Calculated properties

When Sc2CuSi2 (space group #127) is calculated with the RPA on the bulk modulus (on r2SCAN's orbitals), the B0 (RPA) is 105 GPa. When ZrGeSb (space group P4/nmm) is calculated with the RPA on the bulk modulus (on r2SCAN's orbitals), the B0 (RPA) is 112 GPa. Experiment gives ScSb (Fm-3m) a bulk modulus of 58 GPa. We ran the RPA on the bulk modulus (on r2SCAN's orbitals) on rock-salt ScSb (space group Fm-3m) and found that its B0 (RPA) is 73.3 GPa. As measured, AgGaSe2 (I-42d) has a bulk modulus of 59.8 GPa (chalcopyrite). We ran the RPA on the bulk modulus (on r2SCAN's orbitals) on chalcopyrite silver gallium selenide and found that its B0 (RPA) is 60 GPa. We ran the RPA on the bulk modulus (on r2SCAN's orbitals) on PbTi2O6 (space group #162) and found that its B0 (RPA) is 187 GPa. When SrCu2Sn2 (space group #12) is calculated with the RPA on the bulk modulus (on r2SCAN's orbitals), the B0 (RPA) is 62 GPa. We ran the RPA on the bulk modulus (on r2SCAN's orbitals) on Zr2Zn2Al (space group #127) and found that its B0 (RPA) is 111.7 GPa. When SrCu6As4 (space group #139) is calculated with the RPA on the bulk modulus (on r2SCAN's orbitals), the B0 (RPA) is 91.4 GPa.